First-principles data

| formula | symmetry | system | theory | remark | result |
|---|---|---|---|---|---|
| Cl₂MgO₈ | P2₁/c | oxygen-site sulfur (site 4 of 4), substituted fraction x = 1/32 | SevenNet-0 (machine-learned potential) | - | substitution energy E_sub 1.88 eV |
| HfRhGe | P31m | Ga substituting for Ge (next to 3 Hf and 6 Rh), 1 in 9 | HSE | - | DOS near E_F (about ±0.4 eV) 0.391 states/eV per atom |
| Bi₂LaLi₂Na | C2/m | neutral missing lithium atom, 24-atom host supercell | r²SCAN | - | average outward displacement of the defect's nearest neighbors -0.100 angstrom; maximum change in position of a host atom 0.303 angstrom |
| ILaTl | P-3m1 | 2D form, 2-layer-thick film | HSEsol | - | electron affinity χ 3.63 eV |
| AgF₆RhTl | P312 | - | HSE | - | maximum spin magnetic moment on a single atom 0.759 μB |
| (11-20)-oriented ordered Mg₀.₂Hg₀.₆Zn₀.₂Te surface | R3m | d_slab = 6.8 Å | HSE | - | ionisation energy 5.52 eV |
| Y4C5 | Pbam | Si substituting for C (site 3 of 3), 1 in 20 | r²SCAN | - | substitution energy E_sub 1.81 eV |
| (010)-oriented Ge₄Hf₂Ti₃ surface | P2₁/c | d_slab = 10.3 Å | HISS | doubtful: it includes the strain energy of another functional's geometry | surface energy per unit area 2.30 J m-2 |
| (100)-oriented Fe₃Ni₂ surface | Pmna | d_slab = 8.0 Å | LDA | - | DOS near E_F (about ±0.2 eV) 1.117 states/eV per atom; spin polarisation in the vicinity of the Fermi level -64.55 %; maximum spin magnetic moment on a single atom 2.781 μB |
| Cd₂InNaS₄ | I-42m | - | HISS | - | computed largest E_g near the Fermi energy 2.991 eV; computed occupied-unoccupied gap 2.991 eV |
| AgCu₂ | P-3m1 | silver-site cadmium, substituted fraction x = 1/9 | r²SCAN | - | DOS near E_F (about ±0.4 eV) 0.296 states/eV per atom |
| CHfSiZr | P4/mmm | - | GGA-PBEsol | - | E_form -0.44 eV per atom |
| HfPt3Se6Te2 | P3m1 | - | BEEF-vdW | - | DOS near E_F (about ±0.4 eV) 0.294 states/eV per atom |
| Mo2S3Se | R3m | neutral Mo vacancy (site 4 of 4), 36-atom cell | HSE06+D3(BJ) | - | computed occupied-unoccupied gap 0.000 eV |
| (11-20)-oriented CoNi surface | P-6m2 | d_slab = 4.9 Å | PBEsol+DMFT | - | max. long-lived d moment (PM state) 1.669 μB; largest instantaneous d-shell magnetic moment 1.893 μB; quasiparticle mass enhancement factor m*/m_b 3.576 |
| (110)-oriented Ru₂Y₃Zn surface | P4/mmm | d_slab = 4.8 Å | GGA-PBEsol | doubtful | DOS near E_F (about ±0.2 eV) 1.006 states/eV per atom |
| (11-20)-oriented MoTa₇ surface | R-3m | d_slab = 4.6 Å | HSE | doubtful | DOS near E_F (about ±0.2 eV) 1.038 states/eV per atom |
| Au₄Ga₃Sn₃ | P3m1 | - | PET-OMAD-S (machine-learned potential) | - | incompressibility 82 GPa |
| (010)-oriented Cs₂Ge₃Te₅ surface | C2/m | d_slab = 8.7 Å | r²SCAN | - | surface energy per unit area 0.20 J m-2 |
| (0001)-oriented cobalt surface | P6/mmm | d_slab = 8.0 Å | PBEsol+DMFT | - | max. long-lived d moment (PM state) 1.504 μB; largest instantaneous d-shell magnetic moment 1.847 μB; quasiparticle mass enhancement factor m*/m_b 2.760 |
| B₂FeMn | Amm2 | neutral manganese on the iron site, 24-atom host supercell | r²SCAN | - | average outward displacement of the defect's nearest neighbors -0.006 angstrom; maximum change in position of a host atom 0.022 angstrom |
| (110)-oriented Ag₂La₃Zn surface | P4/mmm | d_slab = 10.6 Å | GGA-PBEsol | - | surface energy per unit area 0.87 J m-2 |
| FeRh5Ga4 | P4/mmm | (110) surface, 4.2 Å film | AM05 | - | magnetization M 0.43 μB/atom |
| (110)-oriented AuMgPdY surface | F-43m | d_slab = 4.8 Å | HSE | - | computed electronic band gap 0.00 eV |